DFT results

According to RPBE//rev-vdW-DF2, CH₃CHC(O)CHCHCCH* + O* → CH₂CHC(O)CHCHCCH* + OH* on Mo(110) (remark: not checked against measurements) has a ΔE_r (each adsorbed species calculated separately) of 0.72 eV.